DFT results

GaIn₃Se₄ (space group Cm), nanosheet, number of layers: 1 | PBE+D3(BJ) | energy of cleavage: 0.30 J/m²